Calculated properties

r2SCAN+U+rVV10 predicts that trigonal RbTlNiCl6 in P312 has a net magnetic moment μ of 0.22 μB per atom.
r2SCAN gives Am6ZrO12 in R-3 a net magnetic moment μ of 1.79 μB per atom.
r2SCAN gives monoclinic Ba3Ag4Ga2 in C2/m a net magnetic moment μ of 0.12 μB per atom.
r2SCAN gives Co5Zn3 in Cmmm a net magnetic moment μ of 1.06 μB per atom.
r2SCAN+U+rVV10 gives Na2GaTiCl6 in P1 a net magnetic moment μ of 0.10 μB per atom.
r2SCAN predicts that V4CrCo in P4/mmm has a net magnetic moment μ of 0.11 μB per atom.
r2SCAN+U+rVV10 gives tetragonal Tl2VBr4F2 in I4/mmm a net magnetic moment μ of 0.00 μB per atom.
r2SCAN predicts that orthorhombic HfZrPdCu in Amm2 has a net magnetic moment μ of 0.00 μB per atom.
r2SCAN+U gives cubic BaSrMnWO6 in F-43m a net magnetic moment μ of 0.00 μB per atom.
r2SCAN gives tetragonal Zr10CrSb5 in I422 a net magnetic moment μ of 0.00 μB per atom.
r2SCAN+U predicts that rhombohedral ZnMn4F10 in R-3m has a net magnetic moment μ of 0.00 μB per atom.
r2SCAN gives orthorhombic Mn2Ni5Si in Pbam a net magnetic moment μ of 1.26 μB per atom.
r2SCAN+U predicts that ScTaVO6 in P42nm has a net magnetic moment μ of 0.11 μB per atom.
r2SCAN+U+rVV10 gives In2CrSnCl6 in P-1 a net magnetic moment μ of 0.00 μB per atom.
r2SCAN predicts that monoclinic BiCu2RuO6 in C2/c has a net magnetic moment μ of 0.10 μB per atom.
r2SCAN predicts that monoclinic Sc2Hf in Cm has a net magnetic moment μ of 0.00 μB per atom.
r2SCAN predicts that cubic ScNbCo4 in F-43m has a net magnetic moment μ of 0.73 μB per atom.
r2SCAN+U gives trigonal RbGaUBr6 in P-31c a net magnetic moment μ of 0.22 μB per atom.
r2SCAN predicts that tetragonal Hf2MnFe5B2 in P4/mbm has a net magnetic moment μ of 1.01 μB per atom.
r2SCAN+rVV10 predicts that tetragonal Mg4MnTe4Se in I-4 has a net magnetic moment μ of 0.00 μB per atom.
r2SCAN predicts that Gd2Nb3Ge4 in Pnma has a net magnetic moment μ of 0.00 μB per atom.
r2SCAN gives monoclinic Ag2RuO4 in C2/m a net magnetic moment μ of 0.00 μB per atom.
r2SCAN predicts that orthorhombic RbSr2F6 in Fmmm has a net magnetic moment μ of 0.11 μB per atom.
r2SCAN+U gives tetragonal SrMg30CoO32 in P4/mmm a net magnetic moment μ of 0.05 μB per atom.